HSE06 run on rhombohedral LaAlO3 (space group R-3c), Hf on Al's site next to a vacancy of O, in its lowest form at each charge (remark: rough, as the host's stress is far from linear; the supercell may bias an open shell's anisotropy; not checked against measurements) finished: CTL (+1/0) referenced to the valence band edge, cell volume changed hydrostatically by -1.5% = 5.042 eV, CTL (+1/0) referenced to the valence band edge, cell volume changed hydrostatically by +1.5% = 5.037 eV, Fermi level above EV at which the stable charge state changes between +1 and 0, with +2% biaxial strain in the (001) plane = 4.905 eV, (+1/0) charge transition level above the VBM at -1% strain under uniaxial stress along [100], most favorable defect orientation = 4.938 eV, (+1/0) charge transition level above the VBM at +1% strain under uniaxial stress along [100], most favorable defect orientation = 5.017 eV